First-principles data

Na2Si2O5 in P4/mmm, -0.5% biaxial strain in the (100) plane by DFT-PBE => calculated direct gap E_g,dir 2.610 eV